Calculated properties

## Al6As3SbP2 (Cm)
PET-OMAD-S (machine-learned potential) results
enthalpy of formation: -0.41 eV per atom

## trigonal Hf₃SSe₅ (P3m1), neutral Se vacancy (V_Se) (site 4 of 5), pure-element reservoirs, 36-atom supercell
r2SCAN+rVV10 results
remark: doubtful: it includes the strain energy of another functional's geometry
ΔEf: 4.15 eV

## Rb4F2BrCl (P4/m)
GGA-PBE results
D_calc: 3.350 g cm⁻³
mean nearest-neighbour (NN) spacing: 2.945 Å
lattice constant a: 7.949 Å
lattice constant c: 3.884 Å
average distance between Br and its 14 nearest neighbours: 3.731 Å
average distance between Cl and its 14 nearest neighbours: 3.677 Å

## monoclinic GaB₂N₂As (Cm)
DFT-LDA results
remark: without LO-TO splitting
top zone-centre optical mode: 908 cm^-1

## Lu2InSbO6 (R3)
GGA-PBE results
directional harmonic mean hole mass ⟨1/mh*⟩⁻¹: 2.449 m₀
Voigt–Reuss–Hill shear modulus: 51.47 GPa
modulus of elasticity (Hill average): 136.0 GPa
highest zone-center phonon frequency of the computed cell: 574.6 cm^-1
Voigt-Reuss-Hill Poisson ratio ν_VRH: 0.321
longitudinal sound velocity vl (polycrystalline): 4.973 km/s

## orthorhombic ordered W₀.₅Mo₀.₅Se₂ (Pmmn), 2D sheet, 2 ML
HSE06@PBE results
conduction band minimum below the vacuum level: 3.50 eV

## NiAs-type SnCu (P63/mmc), Co substituting for Cu, 1 in 16
GGA-PBE results
density of states within about 0.4 eV of the Fermi energy: 0.325 states/eV per atom

## (010)-oriented monoclinic TiPdSi₂ surface (P2₁/m), slab thickness = 7.0 Å
GGA-PBEsol results
vacuum work function: 4.54 eV

## C14 ZrOs₂, Sc-on-Zr substitution (Sc_Zr), 1 out of 12
PET-OMat-S (machine-learned potential) results
substitution energy E_sub: 0.02 eV

## rhombohedral CdSnS₃ (R32), Sb-on-Sn substitution (Sb_Sn), 1 out of 6
GGA-PBE results
remark: doubtful: it includes the strain energy of another functional's geometry
substitution energy E_sub: 0.80 eV

## rhombohedral ordered Al₀.₈Ga₀.₂N (R3̄m), neutral Ga-on-Al antisite (Ga_Al) (site 2 of 2), 40 atoms per supercell
GGA-PBEsol results
average displacement of first-nearest-neighbor atoms away from the defect site: 0.034 Å
largest displacement of a host atom: 0.035 Å

## matlockite (PbFCl) (P4/nmm), neutral interstitial Pb (Pbᵢ), pure-element reservoirs, 24-atom supercell
GGA-PBE results
ΔEf: 4.02 eV